First-principles data

DFT-r2SCAN predicts that a neutral Al-on-Cu antisite (Al_Cu) in PtCuAl4 [I422] (24 atoms per supercell, pure elements as reference) has a formation energy of 0.43 eV.
DFT-PBEsol predicts that a neutral Co self-interstitial (Co_i) in CoNiSi4 [R-3m] (24 atoms per supercell, pure elements as reference) has a formation energy of 0.05 eV.
LAK gives a neutral C monovacancy (V_C) in Ti2NbCN2 [P3m1] (24 atoms per supercell, pure elements as reference) (remark: doubtful: it includes the strain energy of another functional's geometry) a formation energy of 0.94 eV.
DFT-PBE gives a neutral Ti vacancy in ZrTiAl2Sb2 [F222] (36-atom cell, from the pure elements) a formation energy of 2.31 eV.
SCAN gives a neutral Ge-on-Te antisite (Ge_Te) (site 3 of 3) in PbGe3Te4 [Cm] (24 atoms per supercell, pure elements as reference) (remark: doubtful: it includes the strain energy of another functional's geometry) a formation energy of 1.54 eV.
PET-OMat-S (machine-learned potential) gives a neutral Hf vacancy (site 1 of 2) in Hf2ZrTiN4 [Pmm2] (32-atom cell, from the pure elements) a formation energy of 2.48 eV.
SevenNet-l3i5 (machine-learned potential) gives a neutral Sn monovacancy (V_Sn) in TaSnSe4 [P-3m1] (24 atoms per supercell, pure elements as reference) (remark: doubtful: it includes the strain energy of another functional's geometry) a formation energy of 2.90 eV.
PET-OMat-S (machine-learned potential) gives a neutral Cr self-interstitial (Cr_i) in Rb3Cr2Cl9 [P63/mmc] (28 atoms per supercell, pure elements as reference) a formation energy of 0.82 eV.